DFT results

Formula & Symmetry & Method & Hole mass (harmonic mean over directions) [m_e] & Shear modulus (Hill average) [GPa] & Young's modulus (Hill average) [GPa] & Energy of mixing from HfS3 and ZrS3 in the P21/m structure [meV/atom] & Poisson's ratio (Hill average) \\
\hline
ordered Hf$_{0.5}$Zr$_{0.5}$S$_{3}$ & No. 6 & r²SCAN+D3(BJ) & 0.699 & 27.80 & 69.06 & 0.689 & 0.242 \\